Simulation summary

compound  space group  system  theory  surface energy [J m-2]
MnCuLaSe₃  #11  (101) face, outermost layer Se, subsurface Mn  r2SCAN meta-GGA  0.63